First-principles data

Crystal; Case; Functional; Remark; Harmonic normal-mode frequency [cm^-1]
a-SiO2 (4.1 OH/nm²); band of the wag of CH2 bonded to C and Si (one mode per cell) at the reacting site after the step O-H* + O-Si(nPr)Cl2* → (O)2Si(nPr)Cl* + HCl (earlier: Si(nPr)Cl3 binds at O-H and loses Cl as HCl), supercell cross-section 1.5 nm²; rev-vdW-DF2; "such values missed their lab check in r2SCAN+rVV10; one small patch, and a learned potential made the glass; the product may have lower forms"; 1199